## HgTeS₃ (P1̄)
DFT (r2SCAN) results
formation energy per atom: -0.03 eV/atom